Al3 Ni3 Ru1 Ti1 (#38) | MACE-MPA-0 (machine-learned potential) | enthalpy of formation -0.63 eV/atom
Ga2S2Te (I41md) | EV93 (remark: doubtful) | CBM effective mass 0.51 m₀
Ag1 Ni3 (#25) | SevenNet-l3i5 (machine-learned potential) | Hill shear modulus 48.87 GPa | isotropic Young's modulus in the Voigt–Reuss–Hill (VRH) scheme 133.5 GPa | VRH Poisson's ratio 0.366 | aggregate compressional wave velocity V_P 4.992 km/s | v_t (polycrystal) 2.295 km/s | Debye temperature from elastic constants 329.9 K
S1 Te5 Zn6 (#23) | PBEsol | enthalpy of formation -0.31 eV/atom
Ga1 Sn1 Zn2 (#51) | HISS (remark: doubtful) | density of states N(E) averaged over approximately E_F ± 0.2 eV 0.266 states/eV per atom
W6S3O (Amm2) | SCAN | calculated energy band gap 0.00 eV
As1 Hg1 Sb1 (#156) | PBEsol+D3 (remark: doubtful) | Fermi velocity averaged over the Fermi surface 8.539 10⁵ m/s
C8 Hf3 Sc5 (#166) | r2SCAN | cell volume per atom 12.7 Å³/atom
Mn2CoPtNi2 (P4mm) | PBEsol (remark: doubtful) | magnetocrystalline anisotropy energy (positive for an easy axis) 0.126 meV per atom | magneto-crystalline anisotropy energy (MAE) per volume (positive values favour an easy axis) 1.704 MJ/m³
Ge4 Pt2 Ta3 Zr1 (#8), +1% axial strain in the [001] direction | HSE06 | calculated energy band gap 0.00 eV
C3H6N8 (#2), at a pressure of 1 GPa | r2SCAN+D3(BJ) (remark: doubtful) | direction-averaged hole mass m_h (harmonic mean) 2.905 m₀
Ag2 Cu1 K2 Pd1 S4 (#8) | PBEsol | enthalpy of formation -0.45 eV/atom
Al1 Mo2 Ni3 (#123) | r2SCAN | cell volume per atom 12.5 Å³/atom
Al4 Nb1 Pt2 W2 (#21), at a pressure of 4 GPa | rev-vdW-DF2 | density of states N(E) averaged over approximately E_F ± 0.2 eV 0.680 states/eV per atom
Ag4C4N4Te3S (Pm), +3% biaxial strain in the (001) plane | Hartree-Fock (remark: doubtful) | imaginary refractive index (589 nm) 0.000
Cu2 Ge1 Hg1 Se1 Te3 (#8), using the Cu2HgGeSTe3 cell parameters | PBEsol+D3 | density of states N(E) averaged over approximately E_F ± 0.2 eV 0.069 states/eV per atom
Cr1 Fe1 Pt6 (#123), under biaxial strain of -0.8% in the (110) plane | v2-sregTM | density of states N(E) averaged over approximately E_F ± 0.2 eV 1.054 states/eV per atom | spin polarization near the Fermi level 28.03 % | largest atomic spin magnetic moment 3.344 μ_B
C13 Si1 Sn2 (#156) | PBEsol | density of states N(E) averaged over approximately E_F ± 0.4 eV 0.143 states/eV per atom
Ge7 Pb1 (#115) | GFN1-xTB (tight binding) | bulk modulus K 64 GPa
Bi1 Cu2 Sb1 Sr2 (#115) | r2SCAN+SOC | density of states N(E) averaged over approximately E_F ± 0.4 eV 0.068 states/eV per atom
Dy1 H1 O2 (#11) | PBEsol | average distance from the Dy site to its 7 nearest neighbors 2.326 Å
Au1 Co3 Ni4 (#8) | HISS | total magnetic moment per atom 1.18 μB/atom
Al4 Ir1 Ni2 Ru1 (#25) | PET-OMat-S (machine-learned potential) (remark: without LO-TO splitting) | highest Γ-point phonon frequency 372 cm^-1
Al2 In1 Pt1 Sn2 Sr3 (#38) | PET-OMAD-S (machine-learned potential) | cell volume per atom 25.2 Å³/atom